## CrPdSe4 (space group Imma)
HSE06 results
calculated band gap: 0.00 eV

## F6NaPdRb (space group P312)
HSE06 results
calculated smallest direct band-gap energy Eg,dir: 4.71 eV
calculated energy gap including spin-orbit interaction: 4.64 eV

## Ba2Ga5Sn3 (space group C2/c)
r2SCAN results
density of states at the Fermi energy including spin-orbit interaction: 0.28 per eV per atom

## Al3InLa2Zn4 (space group P-4m2)
r2SCAN results
ΔEf: -0.48 eV atom⁻¹

## Ca3La3S8Y (space group R-3m)
r²SCAN+rVV10 results
interband ε2 at 3 eV: 0.29
interband ε2 at 5 eV: 4.1

## Ba2InF7 (space group P21/c)
HSE06 results
calculated band gap: 7.50 eV

## MnPd6Pt (space group Fm-3m)
r2SCAN results
unsigned on-site spin magnetic moment (Mn, w/ SOC): 4.29 μ_B
unsigned on-site spin magnetic moment (Pd, w/ SOC): 0.24 μ_B
unsigned on-site spin magnetic moment (Pt, w/ SOC): 0.27 μ_B
total spin moment (SOC included): 6.02 μB per formula unit

## LaTi11O20 (space group P-1)
r²SCAN+U results
V/N: 11.1 Å3/atom

## F22Sr5Zr3 (space group P21212)
r2SCAN results
ΔEf: -4.19 eV atom⁻¹

## CsBeScTe3 (space group Cmcm)
r²SCAN+rVV10 results
electron band mass: 0.71 m_e

## BiCsO3 (space group R-3)
r2SCAN results
principal component of the electric field gradient at the cesium site: -4.52 ×10²¹ V/m²
asymmetry parameter of the electric field gradient at Cs: 0.00
Cs NQCC (absolute value): 0.375 MHz
highest NQR transition frequency for Cs: 0.080 MHz
principal component of the electric field gradient at the bismuth site: 2.66 ×10²¹ V/m²
asymmetry parameter of the electric field gradient at Bi: 0.00

## AlTaO4 (space group P21/c)
r2SCAN results
elastic tensor component C44: 166 GPa
elastic tensor component C55: 136 GPa
elastic tensor component C66: 184 GPa
elastic tensor component C15: 54.7 GPa
elastic tensor component C25: -20.1 GPa
elastic tensor component C35: 37.6 GPa

## Cu8Y3Zn (space group R3m)
r2SCAN results
shear modulus: 33.3 GPa
Young modulus: 89.8 GPa
Poisson ratio: 0.35
density ρ: 7.38 g/cm3
bulk modulus (K): 99.5 GPa
A^U: 0.07

## Cl8Ga2InRb (space group P-3)
r²SCAN+rVV10 results
Ga 4s-band center vs. VBM (occupied states): -8.65 eV
per-atom electron population of the occupied Ga(4p) states: 1.5
per-atom electron population of the occupied Cl(3p) states: 5.4
Cl 3p-band center vs. VBM (occupied states): -2.43 eV

## CuNi2Sc3 (space group P-3m1)
r2SCAN results
V/N: 16.0 Å3/atom

## Bi2MoO6 (space group Cmce)
r²SCAN+SOC results
electronic band gap at the r2SCAN+SOC level: 0.48 eV
experimental value: Bi2MoO6 (Pca21): band gap = 2.8 eV

## Ag6BaSn2 (space group P4/mmm)
HSE06 results
calculated band gap: 0.00 eV

## Ag3AuLa (space group P21/m)
r2SCAN results
width of the energy range where the principal components of Re ε differ in sign: 0.00 eV
average interband ε₂ between 800 and 2500 nm: 40

## Pd5SnTi6 (space group Cmmm), tin-119 Mössbauer spectra
r2SCAN results
chemical isomer shift of tin relative to SnO2 or CaSnO3: 1.60 mm/s
tin quadrupole splitting Δ: 1.08 mm/s
principal component of the electric field gradient at the tin site: -13.0 ×10²¹ V/m²
asymmetry parameter of the electric field gradient at Sn: 0.06

## Ag3InTe4Zr (space group P-43m)
r²SCAN+rVV10 results
ΔEf: -0.32 eV atom⁻¹

## CaLi2O7Ta2 (space group I4/mmm)
r2SCAN results
in-plane (ab) electron effective mass: 0.31 m_e

## H5O6Rb2Sb (space group P-1)
r2SCAN results
ΔE(VB1–VB2): 0.04 eV

## C2GeV4 (space group Cmcm)
r2SCAN results
free-carrier plasma energy without interband screening: 2.78 eV
lowest unscreened intraband plasma energy over electric-field directions: 2.52 eV
lowest plasmon energy: 22.34 eV
Q_LSP (−ε′/ε″) at 633 nm: 0.07
opaque-surface solar absorptance α_sol: 43 %
light transmittance τv of a 10 nm layer: 24 %

## AmCsNb2O7 (space group Pmc21)
r2SCAN results
on-site magnetic moment m_Am: 5.41 μ_B